DFT results

amorphous InGaZnO4, In atom (bonded to 5 O; 2.63 Å from the defect) at an O vacancy (charge +2; the missing O was bonded to 1 In, 1 Ga and 2 Zn; nearest metals Zn at 1.9 Å, Ga at 2.4 Å, Zn at 2.5 Å, In at 2.6 Å and Ga at 3.4 Å) by LAK on r2SCAN geometries (remark: such values missed their lab check, which had only other elements; a learned potential made the glass; includes a lasting rearrangement of the glass) -> ¹¹⁵In quadrupolar coupling constant C_Q -377 MHz